[DFT-HSE06] Ca2SnO4 in Pbam: longest O–X distance (X = first-shell neighbor) = 2.523 Å
[DFT-r2SCAN] CaGe4O9 in C2, -1% biaxial strain parallel to (010): longest O–X distance (X = first-shell neighbor) = 1.914 Å, perpendicular strain ε⊥ along the (010) normal = 0.974 %
[HSE06+D3] C4H4O2 in P-1, at 2 gigapascals: longest O–X distance (X = first-shell neighbor) = 1.237 Å, ΔV/V = -11.91 %
[DFT-HSE06] Ba2MnP2O8 in C2/m, +0.8% biaxial strain parallel to (001): longest O–X distance (X = first-shell neighbor) = 1.555 Å, perpendicular strain ε⊥ along the (001) normal = -0.579 %
[DFT-HSE06] AuCuO in P21/m, +1% biaxial strain parallel to (100): longest O–X distance (X = first-shell neighbor) = 2.063 Å
[DFT-r2SCAN] SnSb2O6 in C2/c: longest O–X distance (X = first-shell neighbor) = 2.097 Å
[DFT-r2SCAN] LaTeO in Cmce, +0.5% biaxial strain parallel to (001): longest O–X distance (X = first-shell neighbor) = 2.525 Å, perpendicular strain ε⊥ along the (001) normal = -0.379 %
[r²SCAN+D3(BJ)] C15H10O2 in P-1, at 0.5 GPa: longest O–X distance (X = first-shell neighbor) = 1.235 Å, ΔV/V = -3.283 %
[r²SCAN+D3(BJ)] C8H8O2Te2 in P-1, at 3 GPa: longest O–X distance (X = first-shell neighbor) = 1.253 Å, ΔV/V = -15.20 %
[r²SCAN+rVV10] SnS2O8 in C2/m, at 1 gigapascals: longest O–X distance (X = first-shell neighbor) = 1.524 Å, ΔV/V = -3.868 %
[HSE06+D3] PNO2F6 in C2/m, at 1 gigapascals: longest O–X distance (X = first-shell neighbor) = 1.122 Å, ΔV/V = -4.253 %
[rVV10] C26H28N4O2 in P21/c, at 1 gigapascals: longest O–X distance (X = first-shell neighbor) = 1.250 Å
[HSE06+D3] C4H10N2O2 in Pnma, -0.8% biaxial strain parallel to (100): longest O–X distance (X = first-shell neighbor) = 1.261 Å, perpendicular strain ε⊥ along the (100) normal = 0.818 %
[DFT-PBEsol] SiO2 in P212121: longest O–X distance (X = first-shell neighbor) = 1.620 Å
[DFT-r2SCAN] ZrTiO4 in P2/c, -3% biaxial strain parallel to (010): longest O–X distance (X = first-shell neighbor) = 1.924 Å, perpendicular strain ε⊥ along the (010) normal = 3.570 %
[DFT-PBEsol] monoclinic Ba2BiTaO6, -1% [100] uniaxial strain: longest O–X distance (X = first-shell neighbor) = 1.996 Å, mean lateral strain ε_lat = 0.293 %
[DFT-r2SCAN] Ca2MnO3 in Immm, +2.4% uniaxial strain along [010]: longest O–X distance (X = first-shell neighbor) = 2.417 Å, mean lateral strain ε_lat = -0.518 %
[DFT-HSE06] Al2NbVO8 in Pmma: longest O–X distance (X = first-shell neighbor) = 1.838 Å
[DFT-r2SCAN] α-MnSO4, -2.4% biaxial strain parallel to (001): longest O–X distance (X = first-shell neighbor) = 1.496 Å, perpendicular strain ε⊥ along the (001) normal = 2.558 %
[DFT-HSE06] Ge2N2O in Cmc21, +1.5% [100] uniaxial strain: longest O–X distance (X = first-shell neighbor) = 1.756 Å, mean lateral strain ε_lat = -0.312 %
[DFT-PBEsol] MgZn3O4 in Pm, -0.75% uniaxial strain along [001]: longest O–X distance (X = first-shell neighbor) = 1.990 Å, mean lateral strain ε_lat = 0.272 %
[rVV10] C11H17NO3 in P1: longest O–X distance (X = first-shell neighbor) = 1.452 Å
[HSE06+D3] C6H4F8N2O6 in P-1, +1.6% biaxial strain parallel to (100): longest O–X distance (X = first-shell neighbor) = 1.424 Å, perpendicular strain ε⊥ along the (100) normal = -0.514 %
[DFT-r2SCAN] BiNbO4 in P-1, +1% biaxial strain parallel to (010): longest O–X distance (X = first-shell neighbor) = 2.373 Å, perpendicular strain ε⊥ along the (010) normal = -0.677 %